{"compound": "ScGaAl2N4", "space_group": "Pm, #6", "system": "Pm-ordered, unlike-pair fraction 62%", "method": "DFT-PBEsol", "energy relative to the Pm ordering with 46% unlike pairs [meV atom⁻¹]": -13.74}
{"compound": "Nb7Co6", "space_group": "R-3m, #166", "system": "+1.5% [11-20] uniaxial strain", "method": "DFT-r2SCAN", "calculated electronic band gap [eV]": 0.00}
{"compound": "Zn2GaMg", "space_group": "Pmma", "method": "MACE-MPA-0 (machine-learned potential)", "volume per atom [Å3/atom]": 17.2}
{"compound": "BaCuTiH6", "space_group": "F-43m, #216", "method": "DFT-PBEsol", "magnetic moment per atom [μB per atom]": 0.11}
{"compound": "W2TiMoTe8", "space_group": "P3m1, #156", "method": "r2SCAN+rVV10", "heat of formation [eV atom⁻¹]": -0.28}
{"compound": "LiAuAl2Se4", "space_group": "I-42m, #121", "method": "DFT-PBEsol", "volume per atom [Å3/atom]": 23.1}
{"compound": "BeHgZn3S5", "space_group": "Imm2", "method": "SCAN+rVV10", "heat of formation [eV atom⁻¹]": -0.85}
{"compound": "Mn5Fe2Co3", "space_group": "P4/mmm, #123", "system": "+1% biaxial strain parallel to (100)", "method": "DFT-PBEsol", "magnetic moment per atom [μB per atom]": 1.79}
{"compound": "ramsdellite-type titanium(IV) oxide", "system": "+2% biaxial strain parallel to (100)", "experiment": "unstrained TiO2 (anatase, I41/amd): smallest direct gap 3.5 eV", "method": "GW (G₀W₀@r2SCAN)", "calculated minimum direct energy gap [eV]": 4.138}
{"compound": "KGaSnS4", "space_group": "I-4, #82", "method": "DFT-r2SCAN", "bulk modulus B [GPa]": 21}
{"compound": "MgIr2O6", "space_group": "P4_2/mnm, #136", "method": "DFT-PBEsol", "volume per atom [Å3/atom]": 10.6}
{"compound": "silicon(IV) bromide (SiBr4)", "space_group": "C2/c, #15", "method": "DFT (LDA)", "remark": "doubtful", "reciprocal of the direction-averaged inverse hole effective mass [mₑ]": 2.295}